Calculated properties

Pb2Mg4SSe5 (P3m1) by PET-OMat-S (machine-learned potential) (remark: without LO-TO splitting) → top zone-centre optical mode 294 cm^-1
C₆H₃Cl₂NO₂ (P2₁/m) by r2SCAN+D4 → computed min. direct gap 2.583 eV
lithium scandium rhodium antimonide LiScRhSb (F4̄3m) by BLYP → conduction-band effective mass 0.42 m_e
Mg₅Y intermetallic (C2/m) by DFT (PBEsol) → volume per atom 24.1 Å³ per atom
sodium lithium lanthanum phosphide NaLi₂LaP₂ (P3̄m1) by PET-OMAD-S (machine-learned potential) → volume per atom 18.7 Å³ per atom
C7H8N4Te (P21), at 3 GPa by HSEsol → computed min. direct gap 1.881 eV
Pt₃Tl₇ intermetallic (Im3̄m) by MACE-MPA-0 (machine-learned potential) (remark: without LO-TO splitting) → top zone-centre optical mode 115 cm^-1
barium nickel oxide BaNiO₃ (P6₃mc), +2% biaxial strain in the (10-10) plane by DD-PBE0 → computed energy band gap 2.92 eV
Ni4SnSb (P4mm) by HSE06 hybrid DFT → electronic density of states near the Fermi level (within about 0.2 eV) 0.467 states/eV per atom
tantalum chromium sulfide TaCr₃S₈ (R3̄m), spins up-up-down by r2SCAN meta-GGA → total magnetic moment per atom 0.17 μB per atom
ZnAu₂Ga intermetallic (P6₃/mmc), on the lattice of MgAu2Ga by MN12-L → electronic density of states near the Fermi level (within about 0.2 eV) 0.205 states/eV per atom
Hf₄Se₃S (C2) by DFT (PBEsol) (remark: without LO-TO splitting) → top zone-centre optical mode 317 cm^-1
tungsten arsenide WAs (Cmcm), -1.5% biaxial strain in the (001) plane by HSE06 hybrid DFT → electronic density of states near the Fermi level (within about 0.4 eV) 0.427 states/eV per atom, strain energy Es 8.001 meV/atom, average in-plane stress (tensile positive) -5.397 GPa
YAgSSe (P21), at 6 GPa by DFT (PBEsol) → volume per atom 20.4 Å³ per atom
CoAuAgSn2 (P3m1), spins ferromagnetic by DFT (PBEsol) → a 4.353 Å, cell length c 5.664 Å, mass density 10.74 g/cc, mean nearest-neighbour distance 2.667 Å
FeIr6Al (P4/mmm), spins up-up-down by DFT-LDA → electronic density of states near the Fermi level (within about 0.4 eV) 0.924 states/eV per atom, DOS spin polarization near EF 5.62 %, maximum local spin moment 1.919 μB